DFT results

G₀W₀@r2SCAN gives cadmium tin diphosphide chalcopyrite (start: r²SCAN) an E_g,dir − E_g (G0W0 on r2SCAN) of 0.00 eV.
G₀W₀@r2SCAN predicts that KSnAs [P6₃mc, no. 186] (start: r²SCAN) has an E_g,dir − E_g (G0W0 on r2SCAN) of 0.02 eV.
G₀W₀@r2SCAN gives PtGeS [Pca2₁, no. 29] (start: r²SCAN) an E_g,dir − E_g (G0W0 on r2SCAN) of 0.59 eV.
G₀W₀@r2SCAN gives aragonite-type barium carbonate (start: r²SCAN) an E_g,dir − E_g (G0W0 on r2SCAN) of 0.00 eV.